With hybrid DFT (HSE06), we obtain for Os on Hf's site in monoclinic HfO2 (P21/c) (charge 0, spin 1, about C1 symmetry, nucleus: O with 1 Os at 2.09 Å and 3 Hf at 2.16 to 2.29 Å, 2.09 Å from the atom with the most spin) a ¹⁷O principal hyperfine coupling constant (smallest in magnitude) of -0.61 MHz, an oxygen-17 hyperfine interaction tensor eigenvalue with the middle absolute value of -8.04 MHz, a ¹⁷O HFC principal value Aii (greatest in magnitude) of -9.86 MHz and a core spin-polarisation contribution to A_iso(¹⁷O) of 2.85 MHz. Calculations on the gas-phase dissociative ionization e⁻ + Co(CO)(NO)(CNMe) → Co(CO)(CNMe) + NO⁺ + 2 e⁻ (CNMe: methyl isocyanide) with CCSD(T)//ωB97X-D3(BJ) (remark: not checked against measurements; some of this molecule's thresholds have a large triples correction) yield a thermochemical threshold Eth(0 K) of 10.90 eV. With hybrid DFT (HSE06), we obtain for Ga_Si near the a-SiO2/a-InGaZnO4 interface (5.7 Å into the amorphous SiO2 from interface 2, at a site bonded to 4 O) (remark: one site in one model; this method missed its lab check) a 17O isotropic hyperfine interaction at the main spin-bearing atom, charge state 0 of -56.5 MHz. Calculations on EtSH adsorbed on α-cristobalite SiO2(101) with 4.9 Cl per nm² (coverage 0.61 per nm², intact) with r²SCAN+rVV10 yield an energy cost of deforming the surface to its adsorbed geometry of 0.02 eV, an adsorbate deformation energy of 0.00 eV, an interaction energy of the strained adsorbate and surface in the distortion/interaction analysis of -0.31 eV and a non-local van der Waals contribution to the adsorption energy of -0.23 eV. With PBEsol on HSE06 geometries, we obtain for the S-vacancy pair (SN–VGa) in wurtzite gallium mononitride (P63mc) (charge 0, spin 1, about C1 symmetry, nucleus: Ga with 4 N at 1.93 to 1.95 Å, 1.93 Å from the atom with the most spin) (remark: the isotropic part lacks core polarization) a ⁶⁹Ga isotropic hyperfine coupling of -42.9 MHz and a ⁶⁹Ga anisotropic hyperfine parameter b (A∥ = a + 2b) of 0.66 MHz. Calculations on RuCp2/Ir(111) (clean surface) (coverage 0.98 per nm², intact) with rev-vdW-DF2 (remark: the same calculation in r2SCAN+rVV10 missed its lab check; partly dissociated, with a bond stretched by over 18%; at best metastable, as a reacted form is lower in r2SCAN+rVV10) yield an Ead (negative values indicate attraction to the surface) of -2.08 eV. With hybrid DFT (HSE06), we obtain for Pca2₁ ZrO2 with 18.8% Tb on cation sites, compensated by vacancies on 4.69% of O sites (stress-free, one quasi-random Zr26Tb6O61 cell) (remark: not checked against measurements; the polar phase is strongly distorted; a more distorted form of the stress-free polar phase is lower) an orientationally averaged ε∞ of 4.49. With PBEsol on HSE06 geometries, we obtain for the La-H pair (La_{Hf}–H_{i}) in zircon-type hafnium(IV) silicate (charge -1, spin 1/2, about C1 symmetry, nucleus: O with 1 Si at 1.64 Å and 2 Hf at 2.12 to 2.20 Å, 2.14 Å from the atom with the most spin) (remark: this charge is never the stable one) a ¹⁷O A_iso of -24.5 MHz, an A_dip(¹⁷O) (A∥ = A_iso + 2A_dip) of -8.02 MHz, an eQV_zz/h at the ¹⁷O nucleus of 2.59 MHz and a ∫(ρ↑ − ρ↓) dV over the atom's Voronoi cell of 0.047 electrons.